Computed values

At the r²SCAN level, CaSn2O4 (space group Imma, #74) shows a mean longitudinal polar phonon of 54 meV.

At the r2SCAN+rVV10 and r2SCAN level, 6R-PbI2 (space group R-3m, #166) shows a mean longitudinal polar phonon of 13 meV.

At the r²SCAN level, Sr2ZnSnS5 (space group Cmc21, #36) shows a mean longitudinal polar phonon of 27 meV.

At the r2SCAN+rVV10 and r2SCAN level, CaSn2O3 (space group Pnma) shows a mean longitudinal polar phonon of 62 meV.

According to r2SCAN+rVV10 and r2SCAN, ordered Mg0.75Cd0.25Te (space group P-43m, #215) has a mean longitudinal polar phonon of 29 meV.

According to r²SCAN, YCuOTe (space group P4/nmm, #129) has a mean longitudinal polar phonon of 34 meV.

According to r²SCAN, PdSeO4 (space group C2/c, #15) has a mean longitudinal polar phonon of 67 meV.

According to r²SCAN, SrZn2As2 (space group P-3m1, #164) has a mean longitudinal polar phonon of 27 meV.

According to r²SCAN, Sr2Zn2O2TeS (space group P3m1) has a mean longitudinal polar phonon of 38 meV.

According to r2SCAN+rVV10 and r2SCAN, Ti2Se9 (space group P-1, #2) has a mean longitudinal polar phonon of 16 meV.

According to r²SCAN, Mg4B6O12Se (space group I-43m) has a mean longitudinal polar phonon of 79 meV.

At the r2SCAN+rVV10 and r2SCAN level, ZnAl2Te4 (space group I-4) shows a mean longitudinal polar phonon of 31 meV.

At the r²SCAN level, ordered Sc0.25Ga0.75N (space group Cm, #8) shows a mean longitudinal polar phonon of 89 meV.

According to r²SCAN, ZrTiO4 (space group P2/c) has a mean longitudinal polar phonon of 82 meV.

At the r²SCAN level, La4Cu4O4Se3S (space group P4mm, #99) shows a mean longitudinal polar phonon of 37 meV.

At the r²SCAN level, Ca2ZnAs2 (space group Cmc21, #36) shows a mean longitudinal polar phonon of 29 meV.

At the r2SCAN+rVV10 and r2SCAN level, Ba3In2As4 (space group C2/c) shows a mean longitudinal polar phonon of 19 meV.

At the r²SCAN level, ordered Mg0.5Zn0.5S (space group P3m1, #156) shows a mean longitudinal polar phonon of 46 meV.

According to r²SCAN, La2HfN2S2 (space group I4/mmm, #139) has a mean longitudinal polar phonon of 47 meV.

At the r²SCAN level, Bi3ScO6 (space group P21/c) shows a mean longitudinal polar phonon of 47 meV.

At the r²SCAN level, ScIn2AlO6 (space group R3, #146) shows a mean longitudinal polar phonon of 79 meV.

According to r2SCAN+rVV10 and r2SCAN, Ba2Hf3S8 (space group C2/m) has a mean longitudinal polar phonon of 34 meV.

According to r²SCAN, Pr4NS3Cl3 (space group P63mc, #186) has a mean longitudinal polar phonon of 37 meV.

According to r2SCAN+rVV10 and r2SCAN, SrCaMgSbAs (space group Cmc21, #36) has a mean longitudinal polar phonon of 24 meV.